Formula & Case & Theory & Remark & Result \\
\hline
an O vacancy near the interface of amorphous HfO2 on amorphous Al2O3 & 1.9 Å into the amorphous Al2O3 from interface 1 & TASK & one site in one model; a metastable level in HSE06; a lower structure may be missing; the same calculation in HSE06 missed its lab check & ε(+2/+1) − E$_{VBM}$, a-HfO$_2$ 3.85 eV \\
O vacancy with 2 H added, near the interface between amorphous HfO$_2$ and the amorphous SiO$_2$ beneath it (model 2) & distance from interface 1 into the amorphous HfO$_2$: 1.0 Å & hybrid DFT (HSE06) & one site in one model; this method missed its lab check & ε(+2/0) − E$_{VBM}$, a-HfO$_2$ 3.24 eV \\